## Zn$_{2}$CdBaF$_{8}$ (P$\bar{1}$, No. 2)
r²SCAN results
shortest Zn–F bond length: 1.94 Å
shortest Cd–F bond length: 2.25 Å
shortest Ba–F bond length: 2.57 Å

## BiCuNi (P4/nmm, No. 129)
r²SCAN results
shortest Ni–Cu bond length: 2.50 Å
shortest Ni–Bi bond length: 2.71 Å

## PdAg$_{2}$Cs$_{3}$Br$_{9}$ (P$\bar{3}$m1, No. 164)
r²SCAN+rVV10 results
shortest Pd–Br bond length: 2.56 Å
shortest Ag–Br bond length: 2.69 Å
shortest Cs–Br bond length: 3.72 Å

## InAgScLa (F$\bar{4}$3m, No. 216)
r²SCAN results
shortest La–Ag bond length: 3.22 Å
shortest La–In bond length: 3.22 Å
shortest Sc–Ag bond length: 3.22 Å